crystal	symmetry	method	bandwidth of hyperbolic dispersion [eV]	mean ε2 over 800–2500 nm (interband only, no Drude term)
Sr2Cu3GaAl4	#115	r2SCAN	0.00	33
Y2RuAg	P4/mmm	r2SCAN	0.00	26
La2PdPt	#166	r2SCAN	0.00	16
Zr2TaPd	#123	r2SCAN	0.00	47
Y3Ni7Si2	#166	r2SCAN	0.00	41
La2YAg5	#139	r2SCAN	0.00	38
Ba2Zn3In4Sn	#115	r2SCAN	0.00	29
LaAg5	#191	r2SCAN	0.00	32
Mg2Ga5	C2/m	r2SCAN	0.00	97
ZrTa2Ga	#63	r2SCAN	0.00	37
ScAgGa	#44	r2SCAN	0.03	32
Ag3Sb	#25	r2SCAN	0.00	37